With harmonic transition-state theory on optB88-vdW//rev-vdW-DF2, we obtain for the reaction Mo(PhEt)2* → Mo(cyclo[C(CHCH3)CHCHCHCHCH])(PhEt)* + H* on Mo(110) precovered with 9.1 CO per nm² (1.75 nm² cell, PhEt: ethylbenzene) (remark: the same calculation in rev-vdW-DF2 missed its lab check on clean surfaces' barriers; any barrier to entering the layer is left out; may be too fast, as any rise to the separated fragments isn't counted) a base-10 logarithm of the reaction probability per incident gas molecule at 300 °C, if not blocked by the layer of 0.0.
Calculations on the reaction Ru(PhEt)(chd)* → Ru(chd)* + PhEt* on Ru(10-15) precovered with 5.9 O per nm² (1.69 nm² cell, PhEt: ethylbenzene, chd: 1,3-cyclohexadiene) with harmonic transition-state theory on r²SCAN+rVV10//rev-vdW-DF2 (remark: the same calculation in rev-vdW-DF2 missed its lab check on clean surfaces' barriers; the layer rearranges into a higher form than its reference, and a lower one may exist; the search may have missed a lower arrangement of the layer; may be too fast, as any rise to the separated fragments isn't counted) yield a base-10 logarithm of the reaction probability per incident gas molecule at 300 °C, if not blocked by the layer of 0.0.